DFT results

When Ba2CaS3 in P-3m1 is calculated with r2SCAN, the lattice parameter along the a axis is 4.364 Å, the lattice parameter c is 10.77 Å, the density ρ is 3.842 g/cm³ and the mean nearest-neighbour (NN) spacing is 3.062 Å.